{"formula": "GaN (gallium nitride)", "case": "beryllium–beryllium complex (Be_Ga–Be_Ga), charge -1, Cs symmetry, local vibrational mode: the 3rd highest of 9, mainly a stretch of N-Be, in a phonon gap", "xc": "r2SCAN", "share of the mode's kinetic energy (on an N 1.84 Å from the defect's Be)": 0.45, "share of the mode's kinetic energy (on the defect's Be with the longer distance to its nearest N)": 0.29, "share of the mode's kinetic energy (on an N 1.77 Å from the defect's Be)": 0.05, "angle of the motion from the c axis (for the defect's Be with the longer distance to its nearest N) [degrees]": 8}
{"formula": "A-lanthanum oxide", "case": "nitrogen–silicon complex (N_O–Si_La), charge 0, at a 4-fold site of O, C1 but nearly Cs symmetry, local vibrational mode: the highest of 5, mainly a stretch of Si-N", "xc": "r2SCAN", "share of the mode's kinetic energy (on the defect's N)": 0.64, "share of the mode's kinetic energy (on the defect's Si)": 0.33, "angle of the motion from the c axis (for the defect's N) [degrees]": 78}
{"formula": "InP (indium phosphide)", "case": "phosphorus–vacancy complex (P_In–V_In), charge -1, Cs symmetry, local vibrational mode: the 9th highest of 10 found about its light atoms, mostly of atoms other than the defect's P, in a phonon gap", "xc": "r2SCAN", "remark": "further local modes may be missing", "share of the mode's kinetic energy (on a P 2.19 Å from the defect's P)": 0.57, "share of the mode's kinetic energy (on a P 2.28 Å from the defect's P)": 0.10, "share of the mode's kinetic energy (on a P 2.29 Å from the defect's P, the higher in share of 2 such)": 0.07, "share of the mode's kinetic energy (on a P 2.29 Å from the defect's P, the lower in share of 2 such)": 0.05, "share of the mode's kinetic energy (on the defect's P)": 0.05}
{"formula": "GaAs (gallium arsenide)", "case": "carbon–lithium complex (C_As–Li_i), charge 0, C3v symmetry, local vibrational mode: the 2nd highest of 4, 2-fold degenerate", "xc": "r2SCAN", "share of the mode's kinetic energy (on the defect's C)": 0.94}
{"formula": "4H-silicon carbide", "sg": "P6_3mc, No. 186", "case": "magnesium–phosphorus complex (Mg_Si–P_C), 4H polytype, charge +1, nearly C3v symmetry, local vibrational mode: the 3rd highest of 3, mostly of atoms other than the defect's Mg, 2-fold degenerate, in a phonon gap", "xc": "r2SCAN", "remark": "the ground state's spin is unsure", "share of the mode's kinetic energy (on a C 2.08 Å from the defect's Mg)": 0.27, "share of the mode's kinetic energy (on a C 2.04 Å from the defect's Mg)": 0.22, "share of the mode's kinetic energy (on a C 2.10 Å from the defect's Mg)": 0.09, "share of the mode's kinetic energy (on a C 2.48 Å from the defect's Mg)": 0.09, "share of the mode's kinetic energy (on the defect's Mg)": 0.08, "share of the mode's kinetic energy (on a nearby Si, the higher in share of 2 such)": 0.04}